{"compound": "YGaCl6", "space_group": "R-3", "system": "on the lattice of BiGaCl6", "method": "r²SCAN", "Debye characteristic temperature from elastic data [K]": 283.8}
{"compound": "AlSc₂Si₂", "space_group": "Immm", "method": "r²SCAN", "Debye characteristic temperature from elastic data [K]": 594.0}
{"compound": "NbMn₂CoO₆", "space_group": "P1", "method": "HSE06", "Debye characteristic temperature from elastic data [K]": 478.0}
{"compound": "Cr₅Sc", "space_group": "C2/m", "method": "r²SCAN", "Debye characteristic temperature from elastic data [K]": 467.8}